First-principles data

Sn4Se3S2 (space group Cm) by revTPSS (remark: doubtful: it includes the strain energy of another functional's geometry) -> alloy formation enthalpy from the I4/m parent compounds Sn4S5 and Sn4Se5 4.011 meV atom⁻¹